DFT results

rock-salt aluminum nitride was studied in PBEsol, where its energy relative to the wurtzite structure equals 110.9 meV/atom.